Formula  Space group  Case  Theory  Remark  Result  lab value
GeAsSe  Pnna  Al interstitial (Al_i)  r2SCAN+rVV10 with HSE06 band edges  a lower state may be missing  trap level Et − Ev (+1/-1) 1.50 eV; trap depth Ec − Et (+1/-1) 0.77 eV  -
tetragonal perovskite lead(II) titanate  -  Ru dopant on a Pb site (Ru_Pb)  r2SCAN with HSE06 band edges  less sure for a partly filled d or f shell; a charge may not be stable; the host's gap is unsure  trap level Et − Ev (0/-1) 1.89 eV; trap depth Ec − Et (0/-1) 1.17 eV; trap level Et − Ev (-1/-2) 2.06 eV; trap depth Ec − Et (-1/-2) 0.99 eV  -
N_O defect in a-In-Ga-Zn-O with a cation ratio of In:Ga:Zn = 4:2:3  -  per-site values, averaged  r2SCAN  a learned potential made the glass; not checked against measurements, and a related check on crystals missed  trap level Et − Ev (+1/-1) 0.54 eV  -
cubic gallium monophosphide  -  Ti dopant on a Ga site (Ti_Ga)  G0W0 from r2SCAN + r2SCAN relaxation energies  less sure for a partly filled d or f shell; not converged with the cell's size; not checked against measurements  trap level Et − Ev (+1/0) 1.02 eV  GaP (F-43m): defect level above the valence band 1 eV (for Ti, donor)
corundum (aluminum(III) oxide)  -  Mn dopant on an Al site (Mn_Al), minimum-energy configuration at every charge state  r2SCAN  not checked against measurements  trap level Et − Ev (+1/0) 2.48 eV; pressure coefficient of ε(+1/0) − EV 16 meV/GPa; pressure coefficient of the (+1/0) transition level relative to the conduction band, as depth below the CBM 34 meV/GPa  -
zinc-blende SiGe  -  Y dopant on a Si site (Y_Si), atomically ordered alloy, global-minimum geometry for each charge state q  HSE06  not checked against measurements  trap level Et − Ev (+1/0) 0.14 eV; pressure coefficient of ε(+1/0) − EV 20 meV/GPa; pressure coefficient of the (+1/0) transition level relative to the conduction band, as depth below the CBM -37 meV/GPa  -
β-trisilicon tetranitride  -  H interstitial neighboring a P dopant on a Si site (H_i–P_Si), total spin moment of 0 μB in the +2 charge state and 1 μB in the +1 charge state, with a metastable structure in the +2 charge state  HSE06  it has rearranged away from the named sites; one charge is never the lowest (negative U); the pair isn't bound at some charges  trap level Et − Ev (+2/+1) 3.25 eV; trap depth Ec − Et (+2/+1) 2.52 eV  -
silicon carbodiimide nitride  Aea2  F interstitial (F_i)  DD-RSH-CAM  a lower state may be missing; the guest may have taken a host atom's site; the carriers may be the host's own; a charge may not be stable; this method missed its lab check  trap level Et − Ev (+1/0) 0.19 eV; trap depth Ec − Et (+1/0) 7.28 eV  -